DFT results

rutile SnO2 [P42/mnm], Ga on Sn's site next to Ta on Sn's site, charge +1, spin 1/2, about Cs symmetry, nucleus: Sn with 6 O at 2.05 to 2.09 Å, 4.86 Å from the atom with the most spin, mean of 2 alike / PBEsol on HSE06 geometries (remark: the isotropic part lacks core polarization) / isotropic ¹¹⁹Sn hyperfine coupling a 21.2 MHz / axial ¹¹⁹Sn hyperfine coupling b (A∥ = a + 2b) -0.15 MHz